Simulation summary

- MnMgO₄ (C222₁): r2SCAN+U n(Mn 3d) per atom summed over filled states 4.7, EF-referenced center of mass of the occupied Mn 3d partial DOS -5.22 eV, n(O 2p) per atom summed over filled states 4.8, EF-referenced center of mass of the occupied O 2p partial DOS -3.54 eV
- VInNa₂Cl₆ (P1): r2SCAN+U+rVV10 n(In 5s) per atom summed over filled states 1.9, occupied In 5s band center relative to the valence band maximum -2.10 eV, n(In 5p) per atom summed over filled states 0.8, n(V 3d) per atom summed over filled states 3.4, occupied V 3d band center relative to the valence band maximum -2.38 eV, n(Cl 3p) per atom summed over filled states 5.5
- AlZn₆AuBa₂ (C2/m): r²SCAN n(Al 3p) per atom summed over filled states 3.7, EF-referenced center of mass of the occupied Al 3p partial DOS -2.61 eV
- K₂Hg₃V₂O₁₀H₂ (C2/m): r²SCAN n(K 3p) per atom summed over filled states 6.0, occupied K 3p band center relative to the valence band maximum -11.88 eV, n(Hg 5d) per atom summed over filled states 9.8, occupied Hg 5d band center relative to the valence band maximum -5.31 eV, n(V 3d) per atom summed over filled states 3.0, occupied V 3d band center relative to the valence band maximum -3.07 eV
- EuRb₃Si₂O₇ (P6₃/mmc): r²SCAN n(Rb 4p) per atom summed over filled states 5.9, occupied Rb 4p band center relative to the valence band maximum -9.37 eV, n(Eu 5d) per atom summed over filled states 1.3, occupied Eu 5d band center relative to the valence band maximum -2.88 eV, n(Eu 4f) per atom summed over filled states 6.2, occupied Eu 4f band center relative to the valence band maximum -0.86 eV
- WOsCsO₆ (Imma): r²SCAN n(O 2p) per atom summed over filled states 4.9, occupied O 2p band center relative to the valence band maximum -4.15 eV
- Zr2Cu2Ga (P4/mbm): r²SCAN n(Ga 4p) per atom summed over filled states 2.8, EF-referenced center of mass of the occupied Ga 4p partial DOS -2.51 eV
- Rh2Zn (Cm): r²SCAN n(Rh 4d) per atom summed over filled states 8.4, EF-referenced center of mass of the occupied Rh 4d partial DOS -2.71 eV, n(Zn 3d) per atom summed over filled states 10, EF-referenced center of mass of the occupied Zn 3d partial DOS -7.21 eV
- La4CoIn3 (P4/mmm): r²SCAN n(La 5d) per atom summed over filled states 2.2, EF-referenced center of mass of the occupied La 5d partial DOS -1.72 eV, n(La 4f) per atom summed over filled states 0.2, EF-referenced center of mass of the occupied La 4f partial DOS -1.04 eV, n(Co 3d) per atom summed over filled states 7.7, EF-referenced center of mass of the occupied Co 3d partial DOS -2.03 eV
- C₁₈H₁₈Cl₂F₄N₂Pd (P1̄): r2SCAN+rVV10 n(N 2p) per atom summed over filled states 3.6, occupied N 2p band center relative to the valence band maximum -5.30 eV, n(H 1s) per atom summed over filled states 0.6, occupied H 1s band center relative to the valence band maximum -5.49 eV, n(Pd 4d) per atom summed over filled states 8.7, occupied Pd 4d band center relative to the valence band maximum -1.51 eV
- Pd₅FeAs (P4/mmm): r²SCAN n(As 4p) per atom summed over filled states 3.5, EF-referenced center of mass of the occupied As 4p partial DOS -4.98 eV
- AcPtGeO6 (P312): r²SCAN n(Ge 4s) per atom summed over filled states 0.6, EF-referenced center of mass of the occupied Ge 4s partial DOS -7.52 eV, n(Ge 4p) per atom summed over filled states 0.9, EF-referenced center of mass of the occupied Ge 4p partial DOS -4.90 eV, n(O 2p) per atom summed over filled states 4.8, EF-referenced center of mass of the occupied O 2p partial DOS -3.13 eV
- Bi₂CoZr₄ (I4/mcm): r²SCAN n(Bi 6p) per atom summed over filled states 3.6, EF-referenced center of mass of the occupied Bi 6p partial DOS -2.79 eV
- C9H6S2 (P-1): r2SCAN+rVV10 n(C 2p) per atom summed over filled states 3.1, n(H 1s) per atom summed over filled states 0.7, occupied H 1s band center relative to the valence band maximum -6.22 eV, n(S 3p) per atom summed over filled states 4.1, occupied S 3p band center relative to the valence band maximum -2.62 eV
- LaNiGa (C2/m): r²SCAN n(La 5d) per atom summed over filled states 2.2, EF-referenced center of mass of the occupied La 5d partial DOS -2.46 eV, n(La 4f) per atom summed over filled states 0.2, EF-referenced center of mass of the occupied La 4f partial DOS -1.66 eV, n(Ni 3d) per atom summed over filled states 8.8, EF-referenced center of mass of the occupied Ni 3d partial DOS -2.17 eV
- NH4V(NH3)O(PO4) (P21): r2SCAN+U+rVV10 n(N 2p) per atom summed over filled states 4.3, occupied N 2p band center relative to the valence band maximum -7.05 eV, n(H 1s) per atom summed over filled states 0.5, occupied H 1s band center relative to the valence band maximum -7.94 eV
- ScLa₃Ge₂ (Immm): r²SCAN n(La 5d) per atom summed over filled states 2.2, EF-referenced center of mass of the occupied La 5d partial DOS -1.56 eV, n(La 4f) per atom summed over filled states 0.1, EF-referenced center of mass of the occupied La 4f partial DOS -1.10 eV, n(Sc 3d) per atom summed over filled states 1.7, EF-referenced center of mass of the occupied Sc 3d partial DOS -1.22 eV
- ZnAg₂Ca₃ (P4/mmm): r²SCAN n(Ag 4d) per atom summed over filled states 9.9, EF-referenced center of mass of the occupied Ag 4d partial DOS -5.01 eV, n(Zn 3d) per atom summed over filled states 10, EF-referenced center of mass of the occupied Zn 3d partial DOS -7.19 eV
- InIr₄Ti₅ (P4/mmm): r²SCAN n(Ti 3d) per atom summed over filled states 2.8, EF-referenced center of mass of the occupied Ti 3d partial DOS -2.55 eV, n(Ir 5d) per atom summed over filled states 7.9, EF-referenced center of mass of the occupied Ir 5d partial DOS -3.65 eV, n(In 5s) per atom summed over filled states 1.1, EF-referenced center of mass of the occupied In 5s partial DOS -6.34 eV
- Al₃Mn₄V₂ (P3̄m1): r²SCAN n(V 3d) per atom summed over filled states 3.9, EF-referenced center of mass of the occupied V 3d partial DOS -1.99 eV, n(Mn 3d) per atom summed over filled states 5.7, EF-referenced center of mass of the occupied Mn 3d partial DOS -2.82 eV, n(Al 3p) per atom summed over filled states 2.7, EF-referenced center of mass of the occupied Al 3p partial DOS -3.53 eV
- Pt₄TaHf (C2/m): r²SCAN n(Hf 5d) per atom summed over filled states 2.9, EF-referenced center of mass of the occupied Hf 5d partial DOS -3.08 eV, n(Ta 5d) per atom summed over filled states 3.8, EF-referenced center of mass of the occupied Ta 5d partial DOS -3.35 eV, n(Pt 5d) per atom summed over filled states 8.9, EF-referenced center of mass of the occupied Pt 5d partial DOS -3.35 eV
- PbCa₂GeCl₈ (P2/m): r2SCAN+rVV10 n(Cl 3p) per atom summed over filled states 5.6, occupied Cl 3p band center relative to the valence band maximum -2.24 eV
- GaAg₅Mg₆ (Cmmm): r²SCAN n(Ag 4d) per atom summed over filled states 9.9, EF-referenced center of mass of the occupied Ag 4d partial DOS -5.45 eV, n(Ga 4s) per atom summed over filled states 1.7, EF-referenced center of mass of the occupied Ga 4s partial DOS -6.29 eV, n(Ga 4p) per atom summed over filled states 3.5, EF-referenced center of mass of the occupied Ga 4p partial DOS -2.72 eV
- Ir₄NaS₈ (Cm): r²SCAN n(Ir 5d) per atom summed over filled states 7.5, EF-referenced center of mass of the occupied Ir 5d partial DOS -3.05 eV, n(S 3p) per atom summed over filled states 4.4, EF-referenced center of mass of the occupied S 3p partial DOS -4.03 eV